| crystal | case | theory | remark | E_slab+ads − E_slab − E_ads,free [eV] |
|---|---|---|---|---|
| InMe3 adsorbed on bare amorphous Al2O3 | associative (non-dissociative) adsorption at 0.90 nm⁻² | rev-vdW-DF2//r2SCAN+rVV10 | not checked against measurements; partly dissociated, with a bond stretched by over 18%; one small patch, and a learned potential made the glass; at best metastable, as a reacted form is lower in r2SCAN+rVV10 | -1.61 |